Calculated properties

monoclinic CoZr5 [Cm, monoclinic] by r2SCAN => magnetic moment per atom 0.00 μB/atom
orthorhombic KNpSe3Zn [Cmcm, orthorhombic] by r2SCAN+rVV10 => magnetic moment per atom 0.67 μB/atom
Sc4FeZn [C2/c] by r2SCAN => magnetic moment per atom 0.00 μB/atom
tetragonal GaGe2Sr5 [I4/mcm, tetragonal] by r2SCAN => magnetic moment per atom 0.00 μB/atom
Ti3V2Mn3 [Immm] by r2SCAN => magnetic moment per atom 0.00 μB/atom
triclinic Cs2Pa3RbS8 [P1, triclinic] by r2SCAN+rVV10 => magnetic moment per atom 0.14 μB/atom
Fe6PdPt [Cmmm] by r2SCAN => magnetic moment per atom 2.30 μB/atom
hexagonal Ga3STi5 [P6_3/mcm, hexagonal] by r2SCAN => magnetic moment per atom 0.00 μB/atom
tetragonal P2Se6U [P4_2/m, tetragonal] by r2SCAN+rVV10 => magnetic moment per atom 0.22 μB/atom
monoclinic Cl4HgTlV [P2_1/m, monoclinic] by r2SCAN+U+rVV10 => magnetic moment per atom 0.29 μB/atom
tetragonal FeMo2Ni [P4/mmm, tetragonal] by r2SCAN => magnetic moment per atom 0.34 μB/atom
tetragonal C2CaMn2 [I4/mmm, tetragonal] by r2SCAN => magnetic moment per atom 0.00 μB/atom
tetragonal AuCuZr [I4mm, tetragonal] by r2SCAN => magnetic moment per atom 0.00 μB/atom
orthorhombic CrCs2S4Zn [Fddd, orthorhombic] by r2SCAN+rVV10 => magnetic moment per atom 0.00 μB/atom
tetragonal RhTi [P4/mmm, tetragonal] by r2SCAN => magnetic moment per atom 0.00 μB/atom
CsAgCrCl6 [C2] by r2SCAN+U+rVV10 => magnetic moment per atom 0.00 μB/atom
monoclinic Cl8KLiPu2 [P2/m, monoclinic] by r2SCAN+rVV10 => magnetic moment per atom 0.00 μB/atom
hexagonal Co7Rh [P-6m2, hexagonal] by r2SCAN => magnetic moment per atom 1.67 μB/atom
Ni2RhCu [Cm] by r2SCAN => magnetic moment per atom 0.52 μB/atom
rhombohedral F6LiRu [R-3, rhombohedral] by r2SCAN => magnetic moment per atom 0.00 μB/atom
orthorhombic TeY7 [Cmcm, orthorhombic] by r2SCAN => magnetic moment per atom 0.05 μB/atom
monoclinic CoGe2ScZr [C2/m, monoclinic] by r2SCAN => magnetic moment per atom 0.00 μB/atom
orthorhombic FeGaSc [Amm2, orthorhombic] by r2SCAN => magnetic moment per atom 0.57 μB/atom
trigonal Cl9Mg2PuRb3 [P-3m1, trigonal] by r2SCAN+rVV10 => magnetic moment per atom 0.40 μB/atom